DFT results

1. Sr<sub>3</sub>Fe<sub>2</sub>O<sub>5</sub>(001) surface [Immm]: r²SCAN+U adsorption energy of CO on a metal or metalloid ion -0.31 eV
2. LaYTi2O6 [Pmc21], (010) surface: r²SCAN+U adsorption energy of CO on a metal or metalloid ion -1.25 eV